formula; space group; theory; result
KAcTe₂ (potassium actinium telluride); Fd3̄m; r2SCAN+rVV10; incompressibility 28 GPa
ScMoN₂ (scandium molybdenum nitride); P6₃/mmc; GGA-PBEsol; magnetization M 0.00 Bohr magnetons per atom